PBEsol+DMFT at 600 K with a fixed double counting, paramagnetic gives LaFe4Al8 (P1) (double counting: fixed, kelvin: 600) a charge gap of the paramagnetic DMFT solution of 0.0 eV, a DMFT local moment m$_{loc}$ on long timescales of 2.00 μB and an instantaneous local moment (DFT+DMFT) of 2.44 μB.

r²SCAN+DMFT at 600 K with a fixed double counting, paramagnetic gives Fe7Co3Al10 (P2/m) (double counting: fixed, bands: r2scan, kelvin: 600) a charge gap of the paramagnetic DMFT solution of 0.0 eV, a largest screened local moment along one axis from paramagnetic DMFT of 0.45 μB and a largest single-axis instantaneous local moment from dynamical mean-field theory of 1.64 μB.

r²SCAN+DMFT at 600 K with a fixed double counting, paramagnetic gives Mn$_{3}$GaC (Pm$\bar{3}$m, cubic) (double counting: fixed, bands: r2scan, kelvin: 600) a charge gap of the paramagnetic DMFT solution of 0.0 eV, a DMFT local moment m$_{loc}$ on long timescales of 2.11 μB and an instantaneous local moment (DFT+DMFT) of 2.76 μB.

r²SCAN+DMFT at 600 K with a fixed double counting, paramagnetic gives SrVO3 (P63/mmc) (double counting: fixed, bands: r2scan, kelvin: 600) a charge gap of the paramagnetic DMFT solution of 0.0 eV, a largest screened local moment along one axis from paramagnetic DMFT of 0.59 μB and a largest single-axis instantaneous local moment from dynamical mean-field theory of 1.69 μB.

r²SCAN+DMFT at 600 K, paramagnetic gives La$_{2}$CoN$_{2}$ (I4/mmm, tetragonal) (double counting: following, bands: r2scan, kelvin: 600) a charge gap of the paramagnetic DMFT solution of 0.0 eV, a largest screened local moment along one axis from paramagnetic DMFT of 1.10 μB and a largest single-axis instantaneous local moment from dynamical mean-field theory of 1.68 μB.

PBEsol+DMFT at 600 K with a fixed double counting, paramagnetic gives Co$_{3}$Pd$_{3}$GeSi$_{2}$ (P$\bar{6}$2m, hexagonal) (double counting: fixed, bands: pbesol, kelvin: 600) a charge gap of the paramagnetic DMFT solution of 0.0 eV, a mass enhancement m*/m from DFT+DMFT of 1.71, an electronic specific heat coefficient γ per formula unit from dynamical mean-field theory of 36.4 mJ/(mol K²), a largest screened local moment along one axis from paramagnetic DMFT of 0.49 μB and a largest single-axis instantaneous local moment from dynamical mean-field theory of 1.42 μB.

r²SCAN+DMFT at 600 K, paramagnetic predicts that CrNb$_{6}$O$_{4}$ (P4/mmm, tetragonal) (double counting: following, bands: r2scan, kelvin: 600) has a charge gap of the paramagnetic DMFT solution of 0.0 eV, a largest screened local moment along one axis from paramagnetic DMFT of 1.32 μB and a largest single-axis instantaneous local moment from dynamical mean-field theory of 2.41 μB.

PBEsol+DMFT at 600 K, paramagnetic predicts that MnV$_{5}$N$_{3}$ (Cm, monoclinic) (double counting: following, bands: pbesol, kelvin: 600) has a charge gap of the paramagnetic DMFT solution of 0.0 eV, a DMFT local moment m$_{loc}$ on long timescales of 1.95 μB and an instantaneous local moment (DFT+DMFT) of 2.72 μB.